Simulation summary

Within r2SCAN, the tetragonal Y5Al(001) surface (space group P4/mmm) (Y termination above Al) is found to have a work function φ of 3.25 eV.